First-principles data

bare Ru(0001) vs. a-TiO2 (4.1 OH/nm²), initial uptake of tricarbonyl(trimethylenemethane)ruthenium after the inhibitor acetylacetone (enol) (100 Pa; a full layer wherever it stays), gas-phase precursor at a pressure of 10 Pa / transition-state theory on optB88-vdW//r2SCAN+rVV10 (no better than guessing on published processes) (remark: r2SCAN+rVV10 missed its lab check on sticking probabilities; first steps on ideal surfaces, not a film's selectivity; one patch of a glass that a learned potential made; the limits are for a further step that takes 1 s or no time; this approach missed its lab check on selectivity; uptake on Ru(0001) is rough) / lower limit of log10 of the uptake rate on Ru(0001) over that on TiO2 (150 °C): 0.9 / upper limit of log10 of the uptake rate on Ru(0001) over that on TiO2 (150 °C): 3.9